| Crystal | Case | Functional | Remark | Change in adsorption energy relative to the clean surface (positive = weaker binding) [eV] |
|---|---|---|---|---|
| Ir(C2H4)Cp adsorbed on Ir(211) precovered with 4.4 CO per nm² | periodic surface cell of 1.82 square nanometres | rev-vdW-DF2 | this method missed its lab check on clean surfaces; the clean surface's cell may differ in width | 0.44 |
| AlH(CH3)2 on NiAl(110) (Al/Ni termination) precovered by N,N′-dimethylacetamidinate at 3.0 per nm² | 1.64 nm² cell, Me-amd: N,N'-dimethylacetamidinate | RPBE//rev-vdW-DF2 | the same calculation in rev-vdW-DF2 missed its lab check on clean surfaces; the clean surface's cell may differ in width | 2.53 |